First-principles data

| Crystal | Case | Functional | Remark | Result |
|---|---|---|---|---|
| 2L MoSSe (SMoSe–SeMoS, AbA BcB stacking) | at -2% biaxial strain, sites lettered from the bottom, anions in capitals | LDA | not checked against measurements | interlayer spacing between the facing atomic planes 3.152 Å; electrostatic potential step (vacuum above minus below) -39.3 mV; interlayer shear mode of rigid layers 19.9 cm-1; interlayer breathing mode of rigid layers 31.0 cm-1; splitting of the top two valence bands at K 49 meV; mean electrostatic potential at the upper layer's atoms minus the lower's -34.8 mV |
| bilayer of MoSiGeN4 (N-Ge-N-Mo-N-Si-N from the bottom) on MoSiGeN4 (N-Si-N-Mo-N-Ge-N from the bottom) in AbBcBbA BcCaCcB stacking | sites lettered from the bottom, anions in capitals | LDA | not checked against measurements | interlayer spacing between the facing atomic planes 2.857 Å; electrostatic potential step (vacuum above minus below) 89.9 mV; interlayer shear mode of rigid layers 16.5 cm-1; interlayer breathing mode of rigid layers 26.7 cm-1; mean electrostatic potential at the upper layer's atoms minus the lower's 88.3 mV |
| an antiparallel bilayer of boron phosphide in Ab Ba stacking | sites lettered from the bottom, anions in capitals | optB86b-vdW | not checked against measurements | interlayer spacing between the facing atomic planes 3.945 Å; interlayer breathing mode of rigid layers 63.7 cm-1 |
| bilayer of GaSe-type GaInS2 (S-Ga-In-S from the bottom) on GaSe-type GaInS2 (S-In-Ga-S from the bottom) in AbbA BccB stacking | sites lettered from the bottom, anions in capitals | LDA | not checked against measurements | interlayer spacing between the facing atomic planes 2.924 Å; electrostatic potential step (vacuum above minus below) -13.6 mV; interlayer shear mode of rigid layers 17.5 cm-1; interlayer breathing mode of rigid layers 28.7 cm-1; mean electrostatic potential at the upper layer's atoms minus the lower's -14.7 mV |